Calculated properties

HSE06 on r2SCAN+rVV10 geometries gives a free-standing (100) film of 6 cation layers cut from polar orthorhombic (Pca21) Hf0.5Zr0.5O2 (polar axis c, Hf and Zr in alternate planes, with 2 × (O replaced by 2 F) on each face per 26 Å² cell) (remark: not checked against measurements; the k-mesh can miss a band edge) an ionisation energy (polarization's positive face) of 10.33 eV, an ionisation energy (polarization's negative face) of 10.47 eV, an electron affinity (polarization's positive face) of 4.64 eV, an electron affinity (polarization's negative face) of 4.78 eV and a calculated band gap (counting any surface states) of 5.69 eV. HSE06 on r2SCAN+rVV10 geometries gives a freestanding (011)-oriented monoclinic HfO2 (P21/c) thin film with a thickness of 8 cation layers (after replacement of 3 O with 3 NH per 37 Å² on each of the two surfaces) (remark: this method missed its lab check; sensitive to the arrangement of H; the k-mesh can miss a band edge) an ionisation energy (from the bulk band edge, mean of both faces) of 6.21 eV. r2SCAN+rVV10 gives a free-standing (112) film of 8 cation layers cut from tetragonal (P42/nmc) ZrO2 (indexed on a 3.6 × 3.6 × 5.2 Å cell, at -3% biaxial strain, bare) (remark: the same calculation in HSE06 missed its lab check; it may have no barrier to the lower form; only metastable; the k-mesh can miss a band edge) an ionisation energy (from the bulk band edge, mean of both faces) of 7.20 eV.